[r2SCAN] ZnBe(CN2)2 (#21): calculated density = 2.88 g/cm3, energy relative to the most stable decomposition products = 22 meV per atom, cohesion energy = 5.31 eV atom⁻¹
[r2SCAN] MgPtGa2 (Fm-3m): calculated density = 9.48 g/cm3, energy relative to the most stable decomposition products = 295 meV per atom, cohesion energy = 3.61 eV atom⁻¹, density of states at the Fermi level = 0.47 per eV per atom
[r2SCAN+rVV10] BiSe (Fm-3m): calculated density = 8.45 g/cm3, energy relative to the most stable decomposition products = 215 meV per atom, cohesion energy = 2.77 eV atom⁻¹, density of states at the Fermi level = 0.74 per eV per atom [observed: BiSe (P-3m1): density = 7.98 g/cm³]
[r2SCAN] Zn3TeO6 (R3): calculated density = 6.50 g/cm3, energy relative to the most stable decomposition products = 30 meV per atom, cohesion energy = 3.82 eV atom⁻¹
[r2SCAN+rVV10] BaLa7Bi8 (#166): calculated density = 7.73 g/cm3, energy relative to the most stable decomposition products = 33 meV per atom, cohesion energy = 4.51 eV atom⁻¹, density of states at the Fermi level = 0.33 per eV per atom
[r2SCAN] Th2AsO3 (C2/m): calculated density = 9.61 g/cm3, energy relative to the most stable decomposition products = 31 meV per atom, cohesion energy = 7.30 eV atom⁻¹
[r2SCAN] ReP (#62): calculated density = 13.17 g/cm3, energy relative to the most stable decomposition products = 65 meV per atom, cohesion energy = 5.79 eV atom⁻¹, density of states at the Fermi level = 0.57 per eV per atom [observed: ReP (phase not stated): density = 12 g/cm³]
[r2SCAN] Ho2MgTiO6 (#11): calculated density = 7.41 g/cm3, energy relative to the most stable decomposition products = 17 meV per atom
[r2SCAN] half-Heusler VFeSb: calculated density = 7.54 g/cm3, cohesion energy = 4.07 eV atom⁻¹, density of states at the Fermi level = 0.225 per eV per atom
[LDA] Rb2CdTiO4 (#82): calculated density = 4.73 g/cm3
[PBE] Y3Sc2Ge3 (#193): calculated density = 5.16 g/cm3, energy relative to the most stable decomposition products = -3 meV per atom, cohesion energy = 4.85 eV atom⁻¹, density of states at the Fermi level = 0.63 per eV per atom
[r2SCAN+rVV10] OsO2F (#123): calculated density = 7.23 g/cm3, cohesion energy = 5.04 eV atom⁻¹, density of states at the Fermi level = 0.406 per eV per atom
[r2SCAN] Zr2N (I41/amd): calculated density = 6.62 g/cm3, energy relative to the most stable decomposition products = 8 meV per atom, density of states at the Fermi level = 0.40 per eV per atom
[r2SCAN] NiSi5P4 (#82): calculated density = 3.00 g/cm3, energy relative to the most stable decomposition products = 13 meV per atom, cohesion energy = 4.39 eV atom⁻¹
[r2SCAN] Rb2Hf2SnO7 (#2): calculated density = 6.06 g/cm3, energy relative to the most stable decomposition products = 60 meV per atom, cohesion energy = 5.85 eV atom⁻¹
[r2SCAN] TlNbSeBr4 (#5): calculated density = 5.05 g/cm3, energy relative to the most stable decomposition products = 28 meV per atom, cohesion energy = 3.32 eV atom⁻¹